First-principles data

r2SCAN+rVV10 run on K2CuAsCl6 (C2) finished: m_e* = 0.53 m₀